According to DFT-r2SCAN, a Ga atom (bonded to 5 O; 3.78 Å from the defect) at an O vacancy holding one H (charge +1; as H on metal; the missing O was bonded to 2 In and 2 Ga; nearest metals Ga at 1.9 Å, In at 2.2 Å, Ga at 2.6 Å, In at 2.8 Å and In at 3.5 Å) in a-InGaZnO₄ obtained at a quenching rate of 270 K ps⁻¹ (remark: such values missed their lab check; a learned potential made the glass) has a ⁷¹Ga quadrupolar coupling constant C_Q of -19.7 MHz and an electric field gradient asymmetry parameter of 0.81.